Computed values

Within r2SCAN, a (11-20)-oriented ordered Ga0.8Al0.2As0.8Sb0.2 surface (R3m) (8.1 Å film) is found to have a theoretical band-gap energy of 1.22 eV.
Within r2SCAN, Nb8Ta3AlMo4 (Pm-3m) is found to have a V/N of 17.2 Å³ per atom.